compound  space group  case  theory  remark  formation energy per atom relative to the parent bulk crystal at 0 K [eV per atom]  effective surface energy γ_eff at 0 K (excess energy per nominal area) [J/m2]
Co (cobalt)  P63/mmc  freestanding 1.39 nm (0001) film, 7-layer slab  RPBE on rescaled PBEsol geometries  not checked against measurements  0.183  1.87
Mo (molybdenum)  Im-3m  freestanding 3.94 nm (100) film, 25-layer slab  RPBE on rescaled r2SCAN geometries  not checked against measurements  0.152  3.03
Al (aluminum)  Fm-3m  freestanding [110]-oriented nanowire, 1.47 nm in diameter,, 30 atoms per unit cell  PBEsol on rescaled r2SCAN geometries  not checked against measurements  0.300  1.09
Ag (silver)  Fm-3m  freestanding 3.08 nm (100) film, 15-layer slab  r²SCAN  not checked against measurements  0.070  1.00
NiAl (nickel monoaluminide)  Pm-3m  freestanding 1.82 nm (110) film, 9-layer slab  PBEsol on rescaled r2SCAN geometries  not checked against measurements  0.146  1.81
Os  P63/mmc  free-standing 0.46 nm diameter [0001] nanowire, 5 atoms per repeat  RPBE on rescaled r2SCAN geometries  not checked against measurements; the relaxation wasn't fully converged  2.662  3.40
CoSi (cobalt monosilicide)  P213  freestanding [110]-oriented nanowire, 0.55 nm in diameter,, 14 atoms per unit cell, composition Co7Si7  r²SCAN  not checked against measurements; partly reconstructed from the ideal cut; magnetic here, unlike the bulk, perhaps spuriously  1.202  2.52
NiSi2 (nickel disilicide)  Fm-3m  freestanding [100]-oriented nanowire, 0.43 nm in diameter,, 6 atoms per unit cell, composition Ni2Si4  PBEsol on rescaled r2SCAN geometries  not checked against measurements; partly reconstructed from the ideal cut  1.448  1.91
Cu (copper)  Fm-3m  freestanding 1.79 nm (100) film, 10-layer slab  RPBE on rescaled r2SCAN geometries  not checked against measurements  0.102  1.22